First-principles data

Within MS2, TiRhAs (110) (space group F-43m) (thickness t = 4.1 Å) is found to have a calculated smallest direct gap of 0.515 eV.

Rh6CrReAs8 (space group Cm) was studied in PBEsol, where its density of states within about 0.4 eV of the Fermi level equals 0.433 states/eV per atom, its spin polarisation near the Fermi level equals -2.40 %, its largest spin moment on one atom equals 1.463 μB and its energy of mixing from Rh3ReAs4 and Rh3CrAs4 in the Pm structure equals -4.270 meV/atom.

Within HSE06, a (110) film of Li2CdSb (about 7 Å thick, with Tl for the outermost Cd) is found to have a density of states within about 0.2 eV of the Fermi level of 0.082 states/eV per atom.

Nb_Sc in Sc2Zn3In3 (space group Pmmm) (1 in every 8 substituted) was studied in HISS, where its density of states within about 0.4 eV of the Fermi level equals 0.316 states/eV per atom.